Computed values

dissociative electron attachment to gas-phase BF2Cl yielding Cl⁻ and BF2 was studied in r2SCAN-D4//ωB97X-D3(BJ) (remark: not checked against measurements), where its thermochemical threshold energy at 0 K equals 1.55 eV.
Within optB86b-vdW, a 5-layer stack of WSe2 in AbA BcB CaC BcB AbA stacking (anion positions in capital letters, lowest atomic plane first) (remark: not checked against measurements) is found to have a mean electrostatic potential at layer 2's atoms minus layer 1's (from the bottom) of -41.1 mV, a mean electrostatic potential at layer 3's atoms minus layer 2's (from the bottom) of -49.0 mV, a mean electrostatic potential at layer 4's atoms minus layer 3's (from the bottom) of 49.0 mV and a mean electrostatic potential at layer 5's atoms minus layer 4's (from the bottom) of 41.1 mV.
the gas-phase dissociation IrCp(NMe3) → IrCp + NMe3 was studied in PBE0-D3(BJ)//ωB97X-D3(BJ) (remark: not checked against measurements), where its bond dissociation energy at 0 K equals 1.76 eV.
Si2H6 adsorbed on Si-terminated TiSi(210) (axes b < c < a) was studied in optB88-vdW//rev-vdW-DF2 (remark: the same calculation in rev-vdW-DF2 missed its lab check; an adsorbate has partly split), where its adsorption energy (negative if bound) equals -1.76 eV and its formation energy (against SiH4(g) and H2(g)) equals -1.63 eV.
Within rev-vdW-DF2//r2SCAN+rVV10, methoxo(methyl)bis(methylcyclopentadienyl)hafnium adsorbed on a full inhibitor layer of acetylacetone (enol) (bound by Hacac + NH2* → C5H7O2* + NH3; 3.4 per nm²), less one molecule per cell, on non-crystalline Si3N4 with 4.3 surface NH2 and 4.3 surface NH per square nanometer (in-plane cell area 1.16 nm²) (remark: not checked against measurements; one patch of a glass that a learned potential made; the slab has a lower form) is found to have a molecular adsorption energy (negative if bound) of -0.80 eV.
An In atom (bonded to 6 O; 3.92 Å from the defect) at interstitial H (charge -1; as H on metal; nearest metals In at 1.9 Å, In at 2.3 Å, Zn at 2.6 Å, Zn at 2.9 Å and In at 3.2 Å) in In-Zn-O in the amorphous phase (In:Zn at. ratio 5:1) was studied in LAK on r2SCAN geometries (remark: such values missed their lab check, which had only other elements; a learned potential made the glass; usually not the lowest form at this charge), where its quadrupole coupling C_Q of ¹¹⁵In equals -267 MHz.
C at the coincidence interface of Rh(111) with N-terminated TiN(111) (one solute atom per 1.00 nm², matched at 16:13 surface cells, rotated by 13.9°, TiN strained by -0.4% and -0.4%) was studied in GGA-PBEsol (remark: not checked against measurements; an idealized interface, with no sites tried inside the TiN), where its segregation energy from an interstitial site in bulk Rh (negative if bound) (most stable site) equals -0.11 eV.
Within rev-vdW-DF2, P adlayer on the Rh(211) surface (slab cell with a surface area of 1.07 nm²) (remark: the surface itself rearranges; at best metastable in rev-vdW-DF2; may be far too high, as forms that rebuild the surface were set aside) is found to have a work function (20.6 per nm²) of 4.58 eV and a mean Bader charge per adsorbate (20.6 per nm²) of 0.06 e.
Within harmonic transition-state theory on optB88-vdW//rev-vdW-DF2, the step in which adsorbed CH3CC and adsorbed O react to give adsorbed CH2CC and adsorbed OH on Mo(321) (remark: the same calculation in rev-vdW-DF2 missed its lab check on barriers) is found to have a log10 of the forward rate constant in s⁻¹ (200 °C, per site at unit coverages) of -1.9, a log10 of the forward rate constant in s⁻¹ (300 °C, per site at unit coverages) of 0.6, a log10 of the forward rate constant in s⁻¹ (400 °C, per site at unit coverages) of 2.4 and a log10 of the backward rate constant in s⁻¹ (300 °C, per site at unit coverages) of 5.0.
Within r2SCAN+rVV10, the reaction Cl* + H* → HCl(g) (recombinative desorption) at neighbouring atoms of two dimers in one row (Si-Cl and Si-H) on Si(001)-(2×1) with H on the surrounding sites and one C atom in the nearest non-bonded equivalent top-layer site (in-plane supercell area 2.36 nm²) is found to have a Cl-H distance at the transition state (a bond that the reaction forms) of 1.36 Å, a Si-H distance at the transition state (a bond that the reaction breaks) of 2.18 Å, a Si-Cl distance at the transition state (a bond that the reaction breaks) of 3.31 Å and a lower bound on the transition state's imaginary frequency of 129 cm-1.
Within r2SCAN+rVV10, an unsupported ZnO(110) film (NaCl structure, Fm-3m, 10 cation layers) (without adsorbed species) (remark: not checked against measurements) is found to have a surface stress along the cell's 3.01 Å edge (positive if tensile) of -2.49 N/m, a surface stress perpendicular to the cell's 3.01 Å edge (positive if tensile) of 6.83 N/m and a magnitude of the shear surface stress along the cell's 3.01 Å edge of 0.01 N/m.
Within scalar-relativistic LDA, an isolated pair of neutral O and Ar atoms (lowest electronic state found, relative to the separate atoms) (remark: not checked against measurements) is found to have an interaction energy (1.4 Å apart) of 1.438 eV, an interaction energy (1.5 Å apart) of 0.693 eV, an interaction energy (1.6 Å apart) of 0.400 eV, an interaction energy (1.8 Å apart) of 0.484 eV, an interaction energy (2 Å apart) of 0.252 eV and an interaction energy (2.2 Å apart) of -0.053 eV.
Ti at the coincidence interface of Cu(111) with Ti(0001) (substituting on the most compressed Cu site, one solute atom per 0.66 nm², matched at 4:3 surface cells, rotated by 30°, Ti strained by -0.6% and -0.6%) was studied in r²SCAN (remark: not checked against measurements; an idealized interface, with no sites tried inside the Ti), where its segregation energy from a substitutional site in bulk Cu (negative if bound) equals -0.02 eV.
Within GGA-PBEsol, Ta54Al36C10 in amorphous form (melt-quench model) (remark: a learned potential made the glass) is found to have a density of states at the Fermi level of 0.54 states/(eV atom).
AlN (wurtzite), Zn content 4.17% and Zr content 4.17% of cation sites (zero stress, single Al44Zn2Zr2N48 SQS, monodomain state) was studied in HSE (remark: not checked against measurements), where its piezoelectric constant e33 equals 1.68 C/m², its piezoelectric constant e31 equals -0.62 C/m², its piezoelectric constant e15 equals -0.32 C/m² and its piezoelectric constant e31,f of a clamped film equals -1.18 C/m².
Within r²SCAN, a Zn atom (bonded to 4 O; 3.05 Å from the defect) (the lower in shift of 2 such) at an O vacancy holding two H (charge 0; as two H on metals; the missing O was bonded to 2 Ga and 1 Zn; nearest metals Ga at 1.9 Å, Zn at 1.9 Å, Ga at 2.2 Å, Ga at 2.8 Å and In at 3.6 Å) in amorphous phase of In-Ga-Zn-O with 2:1:1 cation stoichiometry (remark: not checked against measurements; a learned potential made the glass; includes a lasting rearrangement of the glass; with the core hole its sign may differ) is found to have an initial-state Zn 1s binding-energy shift (relative to its element's mean in the defect-free film) of -0.28 eV and an initial-state Zn 1s binding-energy shift (relative to the same atom without the defect) of -0.05 eV.